Calculated properties

[HSE06 (on a learned potential's structures, which DFT didn't relax again where its forces were small, with any size correction from that potential's own relaxations, and in HSE06's lattice)] NaYMnWO6 (space group Pc), ion: O, by: vacancy, directions: 1 (remark: here with no correction for the supercell's size): activation energy for oxygen migration by the vacancy mechanism along the most favourable path, calculated with HSE06 = 1.20 eV
[HSE06 (on a learned potential's structures, which DFT didn't relax again where its forces were small, with any size correction from that potential's own relaxations, and in HSE06's lattice)] BaLaFeTiO₆ (space group No. 28), ion: O, by: vacancy, directions: 1 (remark: here with no correction for the supercell's size): activation energy for oxygen migration by the vacancy mechanism along the most favourable path, calculated with HSE06 = 0.58 eV
[a search for hops corrected in HSE06 (with a learned potential, which alone relaxed some or all structures)] CuMg4O5 (space group C2/m), ion: O, by: vacancy, directions: 1: activation energy for oxygen migration by the vacancy mechanism along the most favourable path, calculated with HSE06 = 2.44 eV
[a search for hops corrected in HSE06 (with a learned potential, which alone relaxed some or all structures)] baddeleyite (ZrO₂) (remark: here with no correction for the supercell's size): activation energy for oxygen migration by the vacancy mechanism along the most favourable path, calculated with HSE06 = 0.88 eV
[a search for hops corrected in HSE06 (with a learned potential, which alone relaxed some or all structures)] MgVO₂ (space group No. 166), ion: O, by: vacancy, directions: 1: activation energy for oxygen migration by the vacancy mechanism along the most favourable path, calculated with HSE06 = 3.11 eV
[HSE06 (on a learned potential's structures, which DFT didn't relax again where its forces were small, with any size correction from that potential's own relaxations, and in HSE06's lattice)] MgCdO2 (space group R-3m) (remark: here with no correction for the supercell's size): activation energy for oxygen migration by the vacancy mechanism along the most favourable path, calculated with HSE06 = 1.35 eV
[a search for hops corrected in HSE06 (with a learned potential, which alone relaxed some or all structures)] perovskite NdGaO₃, ion: O, by: vacancy, directions: 1 (remark: here with no correction for the supercell's size): activation energy for oxygen migration by the vacancy mechanism along the most favourable path, calculated with HSE06 = 0.37 eV
[a search for hops corrected in HSE06 (with a learned potential, which alone relaxed some or all structures)] NaLaTa2O7 (space group Cmc21) (remark: here with no correction for the supercell's size): activation energy for oxygen migration by the vacancy mechanism along the most favourable path, calculated with HSE06 = 0.46 eV
[a search for hops corrected in HSE06 (with a learned potential, which alone relaxed some or all structures)] geikielite (MgTiO3) (space group R-3), ion: O, by: vacancy, directions: 1 (remark: here with no correction for the supercell's size): activation energy for oxygen migration by the vacancy mechanism along the most favourable path, calculated with HSE06 = 0.74 eV
[a search for hops corrected in HSE06 (with a learned potential, which alone relaxed some or all structures)] scheelite ZrGeO₄, ion: O, by: vacancy, directions: 1: activation energy for oxygen migration by the vacancy mechanism along the most favourable path, calculated with HSE06 = 1.34 eV